Simulation summary

SnC in P3m1 / PBE / lowest zone-centre optic mode frequency (negative when imaginary): 63.71 cm^-1
MnCo2 in Fd-3m / PET-OMat-S (machine-learned potential) / lowest zone-centre optic mode frequency (negative when imaginary): 143.6 cm^-1
cubic diamond (carbon), biaxially strained by +2% in the (001) plane / r2SCAN / lowest zone-centre optic mode frequency (negative when imaginary): 1271 cm^-1
BiRuO₃ in R3c / PBEsol / lowest zone-centre optic mode frequency (negative when imaginary): 85.84 cm^-1
InGaAl2Sb4 in P-4m2 / PBE / lowest zone-centre optic mode frequency (negative when imaginary): 41.28 cm^-1
Rb₂LuAgI₆ in Fm-3m / PET-OMAD-S+D3(BJ) (machine-learned potential) / lowest zone-centre optic mode frequency (negative when imaginary): -40.39 cm^-1
Pd₅ZnSe in P4/mmm, in the unit cell of Pd₅CdSe / MACE-MPA-0 (machine-learned potential) / lowest zone-centre optic mode frequency (negative when imaginary): 69.24 cm^-1
SrHg4S5 in R-3m / PET-OMAD-S (machine-learned potential) / lowest zone-centre optic mode frequency (negative when imaginary): -127.1 cm^-1
CdHgZnTe₃ in P3m1 / PET-MAD-S 1.6 (machine-learned potential) / lowest zone-centre optic mode frequency (negative when imaginary): 23.09 cm^-1
TaWS₄, nanosheet, biaxial strain ε_∥ = +3.6% / optB88-vdW / lowest zone-centre optic mode frequency (negative when imaginary): 110.1 cm^-1
TaPtAl₂ in I4/mmm / PET-OMAD-S (machine-learned potential) / lowest zone-centre optic mode frequency (negative when imaginary): 87.03 cm^-1
CdI2-type magnesium dibromide / LDA / lowest zone-centre optic mode frequency (negative when imaginary): 97.65 cm^-1
Ga₃PSb₂ in Imm2 / PBE / lowest zone-centre optic mode frequency (negative when imaginary): 55.59 cm^-1
Pd₃Cu in I4/mmm / MACE-MPA-0 (machine-learned potential) / lowest zone-centre optic mode frequency (negative when imaginary): 118.6 cm^-1
SnP₃ (tin triphosphide) in R-3m, 2 GPa / PET-MAD-S 1.6 (machine-learned potential) / lowest zone-centre optic mode frequency (negative when imaginary): 78.14 cm^-1
Bi₂Te₂S, nanosheet / PBE / lowest zone-centre optic mode frequency (negative when imaginary): 33.31 cm^-1
ordered In₀.₅Ga₀.₅N in P3m1, applied [0001]–[1-100] shear of +1.2% / PBEsol / lowest zone-centre optic mode frequency (negative when imaginary): 105.4 cm^-1
Sc2InGaO6 in R3 / SevenNet-l3i5 (machine-learned potential) / lowest zone-centre optic mode frequency (negative when imaginary): 152.5 cm^-1
CsLiO in Cmcm / PBE+U+D3 / lowest zone-centre optic mode frequency (negative when imaginary): 55.17 cm^-1
VWCN in Pmm2 / MACE-MPA-0 (machine-learned potential) / lowest zone-centre optic mode frequency (negative when imaginary): 146.5 cm^-1
WZ aluminium arsenide / LAK / lowest zone-centre optic mode frequency (negative when imaginary): 84.52 cm^-1
TaCu in R-3m / EAM (force field) / lowest zone-centre optic mode frequency (negative when imaginary): 73.14 cm^-1
NaInSe₂ in R-3m / PBEsol / lowest zone-centre optic mode frequency (negative when imaginary): 93.54 cm^-1
ordered Hg₀.₅Zn₀.₅Te in P3m1 / PBE / lowest zone-centre optic mode frequency (negative when imaginary): 25.82 cm^-1
Na₄TiP₂O₉ in Cmme / PBEsol / lowest zone-centre optic mode frequency (negative when imaginary): -100.6 cm^-1
CSi3 in P-4m2 / MACE-MPA-0 (machine-learned potential) (remark: doubtful: it relaxed to a cell whose proportions differ from the given one's by over 8%) / lowest zone-centre optic mode frequency (negative when imaginary): 187.4 cm^-1
Na2ZnHfO4 in C2/m, +1.2% shear strain between [010] and [100] / PBEsol / lowest zone-centre optic mode frequency (negative when imaginary): 102.8 cm^-1
LiCuI₂ in P4/mmm / PBE / lowest zone-centre optic mode frequency (negative when imaginary): -53.39 cm^-1
BaCaHf₂O₆ in Fm-3m / PBEsol+U / lowest zone-centre optic mode frequency (negative when imaginary): -188.2 cm^-1
NaCaLaCl6 in P312 / PET-MAD-S 1.6 (machine-learned potential) / lowest zone-centre optic mode frequency (negative when imaginary): 37.50 cm^-1
BN (boron nitride) in Fmm2, uniaxial [001] strain of -1% / rev-vdW-DF2 / lowest zone-centre optic mode frequency (negative when imaginary): 741.9 cm^-1
MgCd2O3 in P-3m1, +1% biaxial strain in the (0001) plane / PBE / lowest zone-centre optic mode frequency (negative when imaginary): 87.98 cm^-1